First-principles data

With PBE0-D3(BJ)//ωB97X-D3(BJ), we obtain for gaseous YS (name: yttrium monosulfide) (remark: not checked against measurements) a vertical IE of 6.36 eV, an IP_ad of 6.34 eV, an EA (vertical) of 1.45 eV, an adiabatic electron affinity (EA_a) of 1.50 eV and an anion vertical electron detachment energy (VEDE) of 1.53 eV. With LAK on r2SCAN geometries, we obtain for a Ga atom (bonded to 4 O; 2.48 Å from the defect) at interstitial H (charge +1; as a hydroxyl; nearest metals Ga at 2.5 Å, Ga at 2.6 Å, Ga at 2.9 Å, Ga at 3.0 Å and Ga at 3.3 Å) in amorphous Ga2O3 (remark: such values missed their lab check; a learned potential made the glass) a ⁷¹Ga C_Q of 21.8 MHz. Calculations on cleavage along the (100) plane of platinum silicide Pt2Si (No. 139) (interlayer spacing 1.97 Å at the cut, mixed Pt/Si termination on both faces) with r²SCAN yield a number of broken bonds per unit area of 34.0 per nm² and a longitudinal elastic constant normal to the plane of 321 GPa. Calculations on the reaction Si-O + HF → Si-F + H-O of one molecule with one Si-O bond in SiO2 glass with six Si atoms per OH group (represented by Si36O75H6) (product state for one 1.64 Å Si–O bond chosen for a low-energy transition state, attacked Si bonded to 4 O, leaving O bonded to 2 Si with a bond angle of 120°) with r2SCAN+rVV10 (remark: the glass is a bond-switching model) yield an internuclear distance r between the attacked silicon and the leaving oxygen of 2.90 angstrom, a r(Si_attacked–F_molecule) of 1.59 angstrom, a distance between the F of the molecule and the transferred H of 2.01 angstrom and an interatomic distance between the departing O and the migrating H of 0.96 angstrom.